Simulation summary

We ran r2SCAN+rVV10 on YO (space group No. 129) and found that its V/N is 21.1 Å3/atom.
We ran r2SCAN+rVV10 on Ba2MgTeS2 (space group No. 62) and found that its magnetic moment per atom is 0.00 Bohr magnetons per atom.
We ran r2SCAN meta-GGA on Cu2Mo4O13 (space group No. 2) and found that its V/N is 13.7 Å3/atom.
When Ba24Zr3RuO31S (space group No. 8) is calculated with r2SCAN meta-GGA, the E_form is -2.80 eV/atom.
When Ag_{i} in CrTa12O33 (space group No. 5) is calculated with r2SCAN meta-GGA, the binding energy (BE) of one additional Ag atom is -0.66 eV, the partial atomic volume of a single added Ag atom is 1.5 Å^3 and the change in total magnetization of the cell upon insertion of one Ag atom is 1 μB.
We ran r2SCAN+rVV10 on Hg2Mo3Br8 (space group No. 2) and found that its mass per unit volume is 6.01 g/cm3, its decomposition energy ΔE_d (compound minus competing phases) is 44 meV atom⁻¹ and its cohesive energy of the solid is 3.06 eV/atom.
When V_{O}^× in Lu4MgAl6O16 (space group No. 12) is calculated with r2SCAN meta-GGA, the vacancy-induced Δμ_tot is 0.00 μB.
We ran r2SCAN+U on NiIn3V4O16 (space group No. 2) and found that its V/N is 12.9 Å3/atom.
We ran HSE06 hybrid DFT on Sr3GeSe4 (space group I-43m) and found that its calculated direct band gap is 3.16 eV and its calculated SOC-corrected band gap is 3.01 eV.
We ran r2SCAN meta-GGA on Ta2IrAl3 (space group No. 194) and found that its r2SCAN electron-phonon resistivity at 300 K in the lowest-resistivity direction is 28.87 uOhm cm, its r2SCAN electrical resistivity anisotropy ratio (max/min) is 2.15, its phonon-limited resistivity at 77 K from the Ziman formula (r2SCAN) is 7.94 uOhm cm, its temperature coefficient of the phonon-limited resistivity at 300 K in r2SCAN is 0.362 % per K, its τ_Drude (300 K, r2SCAN) is 9.6 fs and its intraband plasma energy at the r2SCAN level is 3.37 eV.
When LuCoB4 (space group No. 55) is calculated with r2SCAN meta-GGA, the V/N is 9.0 Å3/atom.
When the (012) surface of MgNi2O4 (space group Pmma) is calculated with PET-MAD, on structures that it relaxed and DFT didn't (remark: on (012), C next to Ni, H to Ni and O), the energy barrier for dissociating gaseous CH4 on the surface from a machine learning force field (MLFF), with structures optimised by the same model is 0.48 eV, the ΔE‡(CH4* dissociation, MLIP//MLIP) is 0.67 eV and the transition-state energy for CH4 dissociation (MLIP energies and geometries) is 0.48 eV.